Calculated properties

TlPbSbBr6 (P312) by rSCAN -> volume 38.7 Å³/atom
CuNi3Sn3 (Cm) by DFT-PBEsol -> volume 16.3 Å³/atom
ScCrB4 (Cmmm) by DFT-PBEsol -> volume 8.7 Å³/atom
CuAu-ordered InGaP2 (P-4m2), +2.4% biaxial strain in the (001) plane, other dimensions held by PBE0@PBE -> theoretical band gap 2.12 eV [measured: unstrained Ga0.5In0.5P (alloy, F-43m): band gap 1.9 eV (298 K, direct, random alloy (disordered Ga/In))]
ordered Al0.5In1.5Ge2O7 (R-3m) by LAK -> theoretical smallest direct gap 2.764 eV
VWFe2Co8 (P-4m2) by MACE-MPA-0 (machine-learned potential) -> lowest optical phonon at the zone centre (negative if imaginary) 18.12 cm⁻¹
OsF6 (R-3) by vdW-DF2 -> magnetic moment 0.29 μB/atom
TlCrIO6 (C2), spins parallel by DFT-r2SCAN -> largest spin moment on one atom 2.036 μB
Ti3VC2P2 (P-3m1), +3.6% [0001] uniaxial strain by r²SCAN+D3(BJ) -> volume 12.1 Å³/atom
Ta3Mn8Mg (P3m1) by MACE-MPA-0 (machine-learned potential) -> shear modulus (Hill average) 60.21 GPa, Young's modulus (Hill average) 163.3 GPa, elastic constant C11 276.6 GPa, elastic constant C12 156.6 GPa, elastic constant C13 139.0 GPa, elastic constant C33 281.1 GPa
C6H4N2Se (P21/c), at 6 GPa by r²SCAN+D3(BJ) -> lowest optical phonon at the zone centre (negative if imaginary) 44.19 cm⁻¹
TlCuTiSe3 (P21/m) by PET-OMAD-S (machine-learned potential) -> volume 21.9 Å³/atom